1. B6O (Cmcm): TASK calculated excess of the least direct gap over the band gap in TASK 0.22 eV
2. Lu2Pt2O7 (Fd-3m): TASK calculated excess of the least direct gap over the band gap in TASK 0.42 eV
3. zircon-type TaBO4: TASK calculated excess of the least direct gap over the band gap in TASK 0.03 eV
4. NdBeSiBN4 (P31c, no. 159): TASK (remark: 4f levels left out) calculated excess of the least direct gap over the band gap in TASK 0.30 eV